PBE+D3(BJ) gives NbCl4 in C2/m, #12 a distance from chlorine to the closest atom in its first coordination shell of 2.308 Å and a maximum first-shell Cl–neighbour separation r_max of 2.532 Å.
PBE predicts that Hg2BiCl in R3m, #160 (at 1.5 GPa) (remark: doubtful) has a distance from chlorine to the closest atom in its first coordination shell of 3.004 Å.
PBE predicts that ZnGaS2Cl in P2/m has a distance from chlorine to the closest atom in its first coordination shell of 2.714 Å and a maximum first-shell Cl–neighbour separation r_max of 2.714 Å.
PBE+D3(BJ) predicts that VBrCl in Cm, #8 has a distance from chlorine to the closest atom in its first coordination shell of 2.475 Å and a maximum first-shell Cl–neighbour separation r_max of 2.480 Å.
PBE+D3(BJ) gives ScTaSb2Cl2 in P2/m a distance from chlorine to the closest atom in its first coordination shell of 2.517 Å and a maximum first-shell Cl–neighbour separation r_max of 2.566 Å.